Computed values

| formula | case | functional | remark | result |
|---|---|---|---|---|
| AlMe3 adsorbed on Ge(100)-(2×1), with one SH and one H on each dimer, and every SH on the same side of the row | coverage 0.78 per nm², reacted: split into AlC2H7S (with SH from the surface, unbound) and CH3 (on Ge), 1 Al-C bond opened | HSE06-D3//r²SCAN+rVV10 | not checked against measurements; counts from the monomer, though the vapour can be largely dimers; other products may be lower | reactive adsorption energy relative to the gas-phase molecule (negative = exothermic) -1.04 eV |
| aqueous cleavage of the Si-H bond of Si(NH2)3-H (a cluster model of hydrogen-rich nitride or polysilazane) by water | extra explicit H2O: 3, medium: pure water, mechanism: associative | r²SCAN-D4/SMD//B3LYP-D4 | this method missed its lab check; the change with temperature is unreliable; probably overstates the barrier, as another protonated group would leave first | log10 of the per-bond transition state theory rate in s⁻¹ at 80 °C in pure H2O -0.8; log10 of the per-bond transition state theory rate in s⁻¹ at 160 °C in pure H2O 1.4 |
| hydroxylated α-cristobalite SiO2(101) (single silanols, 4.9 OH/nm²) | band of the O-H stretch of OH bonded to Si (3 modes per cell) at the reacting site before the step O-H* + SiPh(OMe)3 → O-SiPh(OMe)2* + MeOH, in-plane cell area of 1.6 nm² | rev-vdW-DF2 | - | mean bond distance of the stretching bonds 0.976 Å |
| fluorinated wurtzite ZnO(10-10), with 11.9 F per nm² | ligand transfer F* + Al(CH3)3 → CH3* + AlF(CH3)2, which hands CH3 to a top Zn atom (originally bonded to 4 F and 1 O; already with 1 CH3 in place of as many F; already 4.5 Å from its original site), 1.34 nm² cell | r²SCAN+rVV10 | not checked against measurements; the surface is metastable, as it has a lower form | energy of adsorption before the reaction step (negative if bound) -1.89 eV; reaction energy from the separated reactants to the separated products -0.38 eV; reaction energy with products still adsorbed, relative to the separated reactants -1.07 eV; energy of the desorbed gaseous product relative to its adsorbed state 0.69 eV |
| clean amorphous HfO2 surface | ligand transfer O* + NbF5 → O-NbF4* + F*, which hands F to a top Hf atom (originally bonded to 5 O), surface area of 1.19 nm² per cell | HSE06-D3(BJ)//r²SCAN+rVV10 | not checked against measurements; a ligand has nearly transferred in the adsorbed state; one patch of a glass that a learned potential made | energy of adsorption before the reaction step (negative if bound) -3.52 eV |
| HfCl4 adsorbed on hydroxylated monoclinic ZrO2(-111), with 4.5 bridging OH per nm² | coverage 0.75 per nm², intact | r²SCAN+rVV10 | a bond of the surface opens | surface preparation energy (distortion to the adsorption geometry) 1.72 eV; adsorbate strain energy (distortion/interaction analysis) 1.96 eV; interaction energy of the deformed adsorbate and surface -7.14 eV; dispersion component of the adsorption energy from the nonlocal correlation functional -0.59 eV; adsorption-induced change in zero-point energy 0.03 eV; maximum adsorbate vibrational wavenumber (harmonic approximation) 352 cm-1 |
| gas-phase reaction SiCp(OMe)3 → SiCp(OMe)2 + OMe | - | a collision-limit estimate on ωB97M(2)//PBE0-D3(BJ) | not checked against measurements | upper-bound log10 k(p→∞) at 200 °C, with k in s⁻¹ -36.8; upper-bound log10 k(p→∞) at 300 °C, with k in s⁻¹ -27.0; upper-bound log10 k(p→∞) at 400 °C, with k in s⁻¹ -20.0 |
| clean Ru(0001) | tricarbonyl(trimethylenemethane)ruthenium adsorbed on a full inhibitor layer of butylamine (bound by BuNH2 → C4H10N* + ½ H2; 2.5 per nm²), A = 1.57 nm², P = 10 Pa | transition-state theory on r²SCAN+rVV10 | not checked against measurements; it binds more strongly between the inhibitors; with estimated vibrations | base-10 logarithm of the equilibrium fractional coverage of the intact adsorbate at 250 °C, without reactions -8.4 |
| low-density amorphous structure of InGaZnO4 at 5.53 grams per cubic centimetre | Ga atom (bonded to 4 O at 1.79 to 1.90 Å), pristine structure from quench run 8 | r²SCAN | such values missed their lab check; a learned potential made the glass | C_Q (e²qQ/h) of ⁷¹Ga -15.6 MHz; asymmetry η_Q of the quadrupole coupling tensor 0.56 |
| Si3Ge:In (P-4m2, [In] = 2.5×10²⁰ cm⁻³, 2.08% of Ge sites) | ordered alloy supercell, periodic charge-neutral doping, pristine r2SCAN lattice constants, SOC not included | TASK on r²SCAN geometries | not checked against measurements | hole–dopant scattering potential (rms matrix element × cell volume) for states 0.40 Å⁻¹ apart and 0.08 eV from the band edge 370 eV Å³ |
| ruthenium atom replacing aluminum at the Σ3 [1-10](111) symmetric tilt grain boundary in IrAl of CsCl type | area per solute atom of 0.62 nm² | GGA-PBEsol | not checked against measurements | segregation energy at the most stable site, relative to a substitutional site in bulk IrAl (negative = favorable segregation) -1.35 eV |
| amorphous In-Zn oxide (In:Zn = 1:3) | O atom (bonded to 1 In and 3 Zn; 2.99 Å from the defect) at interstitial H (charge +1; as a hydroxyl; nearest metals Zn at 2.4 Å, Zn at 2.5 Å, Zn at 2.6 Å, In at 2.7 Å and Zn at 2.8 Å) | HSE06 on r²SCAN geometries | such values missed their lab check; a learned potential made the glass; includes a lasting rearrangement of the glass | ¹⁷O NMR quadrupolar coupling parameter C_Q -3.34 MHz |
| two-atom system of uncharged I and Cs in free space | lowest state found, repulsive part of V(R), classical collision of moving I with stationary Cs, lab-frame projectile energy | scalar-relativistic r²SCAN | not checked against measurements | −(1/N)(dE/dx)_n at E = 195 eV 664 eV Å²; −(1/N)(dE/dx)_n at E = 586 eV 1200 eV Å²; −(1/N)(dE/dx)_n at E = 1955 eV 2150 eV Å²; −(1/N)(dE/dx)_n at E = 5865 eV 3380 eV Å² |
| the gas-phase dissociative electron attachment e⁻ + CF3CF=CH2 → CF3CFCH + H⁻ | parent molecule: 2,3,3,3-tetrafluoropropene | B2GP-PLYP-D3(BJ)//ωB97X-D3(BJ) | not checked against measurements | thermochemical threshold at 0 K 4.38 eV |
| F-covered amorphous Al2O3 (7.2 F atoms/nm²) | reaction Al* + 3 F* + 2 Ga(NMe2)3(g) → Al vacancy + AlF(NMe2)2(g) + 2 GaF(NMe2)2(g) at a top Al atom (originally bonded to 2 O and 2 F), surface area of 1.11 nm² per cell | RPBE//r²SCAN+rVV10 | r2SCAN+rVV10 missed its lab check on which materials etch; one patch of a glass that a learned potential made; the surface is metastable, as it has a lower form | overall ΔE per removed atom 2.03 eV |
| SiH3Cl adsorbed on Mo(111) | - | rev-vdW-DF2 | this method missed its lab check on binding energies; some starts fell apart, so it may be short-lived | harmonic Gibbs free energy of adsorption at 10 Pa and 200 °C -0.79 eV; harmonic Gibbs free energy of adsorption at 10 Pa and 300 °C -0.55 eV; harmonic Gibbs free energy of adsorption at 10 Pa and 400 °C -0.31 eV |
| bare Cu(111) | surface Cu atom (bonded to 9 Cu, and to O of the adsorbate; 0.1 Å above the adsorbate-free surface's top heavy atom) beside intact adsorbed ethylene glycol, coverage 1.14 per nm² | PBEsol ΔSCF on r²SCAN+rVV10 geometries | - | binding energy of the Cu 2p3/2 photoemission line (zero at the Fermi level, calibrated using one measured line) 932.42 eV; E_B(Cu 2p3/2) − E_B(substrate Cu 2p3/2) -0.39 eV |
| gas-phase dissociative electron attachment e⁻ + NbEtCl4 → NbEtCl3 + Cl⁻ | - | ωB97M-V//ωB97X-D3(BJ) | not checked against measurements | thermochemical threshold at 0 K -0.52 eV |
| MgCp2 adsorbed on bare Pt(111) | coverage 0.94 per nm², intact | r²SCAN+rVV10 | partly dissociated, with a bond stretched by over 18% | shortest bond from adsorbate Mg to surface Pt 2.63 Å; shortest bond from adsorbate C to surface Pt 2.12 Å; largest Mg-C bond length change upon adsorption 0.613 Å; maximum change in C–C bond length upon adsorption 0.054 Å; largest C-H bond length change upon adsorption 0.020 Å |
| wurtzite-structure AlN with 16.7% of its cation sites occupied by Sc | (0001)-oriented film at +2% biaxial strain, single Al40Sc8N48 special quasirandom structure | r²SCAN | the same calculation in r2SCAN+rVV10 missed its lab check | square of the thickness-mode electromechanical coupling factor k_t 20.0 % |
| α-CaF2 | interstitial chlorine | r²SCAN with HSE06 band edges | a lower state may be missing; such peaks were too low in GaN | PL peak position for radiative electron capture by the 0 charge state 4.24 eV |
| one added water molecule (whole or as two hydroxyls) in amorphous In-Ga-Zn oxide (In:Ga:Zn = 1:3:2) | at a site beside a void where it rests at charge 0 as two hydroxyls, with O bonded to Zn at 2.03 Å, Zn at 2.07 Å, In at 2.17 Å, and O bonded to Zn at 1.98 Å, Ga at 2.03 Å, Fermi level at the conduction band minimum, against water vapour | HSE | a learned potential made the glass; not checked against measurements, and a related check on crystals missed; without dispersion; one site in one model; includes a lasting rearrangement of the glass | defect formation energy, q = 0 -0.82 eV |
| gaseous RuMe3 | name: trimethylruthenium | r²SCAN-D4//ωB97X-D3(BJ) | not checked against measurements | VIE 7.29 eV; adiabatic ionization energy 7.19 eV; vertical electron affinity 0.72 eV; adiabatic EA 0.81 eV; vertical detachment energy (VDE) of the anion 0.80 eV |
| F-adsorbed Al(100) (θ = 9.4 F/nm², initially adsorbate-free surface) | surface area of 1.27 nm² per cell | r²SCAN+rVV10 | a rebuilt layer, which a real surface needn't reach; from a provisional projection | initial-state average ICOHP of the back bonds to Al left unbroken, for surface Al that gains 1 added F neighbours -1.99 eV; ICOHP_avg,after of retained Al–Al back bonds for surface Al coordinated by 1 added F -2.12 eV |